Calculated properties

rev-vdW-DF2 predicts that Ru(0001) with adsorbed SiH2 has a net Bader charge of the adsorbate of 0.32 e, a work function change upon adsorption at one adsorbate per 1.02 nm² of -0.18 eV and a highest adsorbate normal-mode frequency (harmonic approximation) of 2114 cm^-1.